Rb₂VO₃ (#63) | derived from Berry phases for the Born charges (r2SCAN+U) | maximum principal-axis Born charge Z* for V: 4.33 e
NaV₂O₄ (#59) | derived from Berry phases for the Born charges (r2SCAN+U) | maximum principal-axis Born charge Z* for V: 8.71 e
Mg₂VO₃ (#71) | derived from Berry phases for the Born charges (r2SCAN+U) | maximum principal-axis Born charge Z* for V: 1.80 e
Ge2VO6 (C2/c) | derived from Berry phases for the Born charges (r2SCAN+U) | maximum principal-axis Born charge Z* for V: 5.73 e